Simulation summary

| Formula | Symmetry | Case | Functional | Remark | Ionization potential [eV] | lab value |
|---|---|---|---|---|---|---|
| indium gallium aluminum arsenide (InGaAlAs3) | P3m1 | (11-20) surface, d_slab = 4.2 Å | LDA | - | 5.42 | - |
| β-cristobalite SiO2 | I-42d | (110) surface, 10.6 Å film | PBEsol | - | 8.17 | SiO2 (amorphous): ionisation energy 9.4 eV |
| (11-20) Al2CS surface | R3m | d_slab = 6.9 Å | PBEsol | - | 4.90 | - |
| (010) ordered Hf0.5Zr0.5O2 surface | P21/m | d_slab = 3.6 Å | PBEsol | - | 6.14 | - |
| Mg2H2O3 | P-3m1 | sheet, 1L | optB88-vdW | - | 4.15 | - |
| (11-20) IGZO surface | R3m | d_slab = 6.6 Å | LDA | - | 6.60 | - |
| (11-20) ordered Ga0.5Al0.5Sb surface | P3m1 | d_slab = 4.3 Å | PBEsol | - | 5.23 | - |
| (11-20) ordered Sn0.5Ge0.5Se0.5Te0.5 surface | R3m | d_slab = 8.4 Å | LDA | - | 4.84 | - |
| hafnium tin selenide (HfSn3Se8) | - | sheet | PBEsol | - | 5.99 | - |
| ordered SnSe1.25S0.75 | Cm | sheet, 1L | vdW-DF2 | doubtful | 6.35 | - |
| (001) rutile germania surface | - | d_slab = 5.8 Å | PBE+D3(BJ) | - | 8.06 | - |
| TaNO | C2/m | (110) surface, 11.1 Å film | LDA | - | 6.62 | - |
| (110) NaCl-type barium sulfide surface | - | d_slab = 11.4 Å | PBEsol+D3(BJ) | - | 3.73 | BaS (cubic, Fm-3m): ionisation energy 4.9 eV (298 K, photoelectric threshold) |
| TiGaCl6 | R3 | sheet, 2 layers | r²SCAN | - | 5.75 | - |
| alpha-SnO | P4/nmm | sheet, 2 layers | rev-vdW-DF2 | - | 4.77 | SnO (P4/nmm): ionisation energy 4.65 eV (film, p-type, measured in air, photoelectron spectroscopy in air) |
| GeBiInTe4 | - | sheet, +1% in-plane biaxial strain | PBE0 | doubtful | 5.68 | - |